First-principles data

Within rev-vdW-DF2, MoF6* → MoF5* + F* on Mo(321) precovered with 10.8 F/nm² (1.11 nm² of surface per periodic cell) is found to have a TS Mo···F distance (bond cleavage) of 2.76 Å, an abs(ν_imag) at the TS, rigid slab of 32 cm⁻¹, a transition-state net Bader charge of the adsorbate of -0.97 e and a ZPE correction to the forward barrier of 0.00 eV.